DFT results

- HCl on NH<sub>2</sub>-functionalized α-cristobalite SiO<sub>2</sub>(101) (4.9 NH<sub>2</sub> per nm²), coverage 0.61 per nm², reacted: split into Cl (unbound) and H (on N), 1 Cl-H bond opened: rev-vdW-DF2//r2SCAN+rVV10 (remark: not checked against measurements; the surface is metastable, as it has a lower form; other products may be lower) energy change on reactive adsorption of the gas-phase molecule (negative if exothermic) -0.69 eV
- atomic N adsorbed on Si(110), with one H on each top Si atom, coverage 0.80 per nm², reacted: NH (with H from the surface, on Si): r2SCAN+rVV10 (remark: not checked against measurements; other products may be lower) energy change on reactive adsorption of the gas-phase molecule (negative if exothermic) -4.41 eV